Simulation summary

## (331)-oriented ordered Cd0.875Zn0.125Te surface (F-43m, #216)
r²SCAN results
E_surf: 0.4 J m-2

## (010)-oriented Zr4ReO3(PO4)(P2O7)3 surface (P1, #1)
r²SCAN results
E_surf: 0.8 J m-2

## AuAlSe2 (P42/m), (110) surface
r²SCAN+rVV10 results
E_surf: 0.4 J m-2

## spinel Co3Se4 (Fd-3m), (210) surface
r²SCAN results
E_surf: 0.9 J m-2

## CuSbTe (Pnma), (100) surface
r²SCAN results
E_surf: 0.3 J m-2

## (20-23)-oriented Ti2Ni3Ge surface (P6_3/mmc, #194)
r²SCAN results
E_surf: 2.2 J m-2

## (211)-oriented Ta2PtBe2 surface (P4/mbm, #127)
r²SCAN results
E_surf: 3.0 J m-2

## BaIrAl3 (Imma), (100) surface
r²SCAN+rVV10 results
E_surf: 1.3 J m-2